[r2SCAN+rVV10] PaS₆Sb₂Tl₂ (C2/m, No. 12): net magnetization = 0.038 T
[r2SCAN] Ag₃Br₂F₆Rh (C2/m, No. 12): net magnetization = 0.092 T, Fermi-level spin polarization = -37 %
[r2SCAN] Ag₅F₈Rb (C2/m, No. 12): net magnetization = 0.11 T, Fermi-level spin polarization = -100 %
[r2SCAN] AgLaYZn (P4mm, No. 99): net magnetization = 0.021 T, Fermi-level spin polarization = -10 %
[r2SCAN] MnSc₄Zn₃ (P4/mmm, No. 123): net magnetization = 0.22 T, Fermi-level spin polarization = -27 %
[r2SCAN] Ba₁₇Ca₁₂ (I4̄3m, No. 217): net magnetization = 0.011 T, Fermi-level spin polarization = 7 %
[r2SCAN] Ir₃Ni₃Ru (P6₃/m, No. 176): net magnetization = 0.28 T, Fermi-level spin polarization = -22 %
[r2SCAN+U] Mn5Ti(PO4)6 (P1): net magnetization = 0.35 T
[r2SCAN+U] O₂₄P₆V₃W (P1, No. 1): net magnetization = 0.079 T
[r2SCAN] B₄CrTi (P6/mmm, No. 191): net magnetization = 0.47 T, Fermi-level spin polarization = 61 %
[r2SCAN] YTa2Pd9 (P4/mmm): net magnetization = 0.048 T, Fermi-level spin polarization = 43 %
[r2SCAN+U] Cl₆PbTlU (P3̄1c, No. 163): net magnetization = 0.11 T
[r2SCAN] Fe₄NbTi (P3̄m1, No. 164): net magnetization = 1.15 T, Fermi-level spin polarization = 31 %
[r2SCAN+U] CrO₂₄P₆Ti₂V₃ (P1, No. 1): net magnetization = 0.027 T
[r2SCAN] FePt₂ (C2/m, No. 12): net magnetization = 1.08 T, Fermi-level spin polarization = -41 %
[r2SCAN] Hf₂Ni₉Sc (R3̄m, No. 166): net magnetization = 0.053 T, Fermi-level spin polarization = -45 %
[r2SCAN] Ce2(CN2)NCl (Cmmm): net magnetization = 0.19 T
[r2SCAN+rVV10] C₃₀H₂₂Cl₂CuN₂O₁₂ (P1̄, No. 2): net magnetization = 0.017 T
[r2SCAN] AlCoTi (P6̄2m, No. 189): net magnetization = 0.043 T, Fermi-level spin polarization = -1 %
[r2SCAN] Co₄Pt₉Ti₁₁ (P2/m, No. 10): net magnetization = 0.075 T, Fermi-level spin polarization = 7 %
[r2SCAN+U] O₆PuRb₆ (R3̄, No. 148): net magnetization = 0.083 T
[r2SCAN] Ag5OF4 (I4/m): net magnetization = 0.082 T, Fermi-level spin polarization = -84 %
[r2SCAN+U] Ba₃Fe₂O₉Zr (P3̄m1, No. 164): net magnetization = 0.47 T, Fermi-level spin polarization = 88 %
[r2SCAN] Cr₂HfS₄ (C2/m, No. 12): net magnetization = 0.66 T, Fermi-level spin polarization = 55 %
[r2SCAN+rVV10] C₂₂H₃₂CuF₂N₄O₆ (P1̄, No. 2): net magnetization = 0.021 T
[r2SCAN+U] MgMn₂O₆Zn (R3, No. 146): net magnetization = 0.72 T
[r2SCAN] CrNi₅Sb (P4/mmm, No. 123): net magnetization = 0.38 T, Fermi-level spin polarization = 67 %
[r2SCAN] BaLa5Sn3 (P63/mcm): net magnetization = 0.15 T, Fermi-level spin polarization = 23 %
[r2SCAN] Ni4RhCu4 (I4/mmm): net magnetization = 0.34 T, Fermi-level spin polarization = -52 %
[r2SCAN] Fe3Ni2 (R-3m): net magnetization = 2.03 T, Fermi-level spin polarization = -73 % [expt.: Fe0.6Ni0.4 (alloy, L1_0, P4/mmm): saturation magnetisation = 1.847 T (film, partially ordered, alternate monolayer deposition)]
[r2SCAN] La6Ni3Cu (P21/m): net magnetization = 0.025 T, Fermi-level spin polarization = -1 %
[r2SCAN] InNTi₃ (Cmmm, No. 65): net magnetization = 0.051 T, Fermi-level spin polarization = 8 %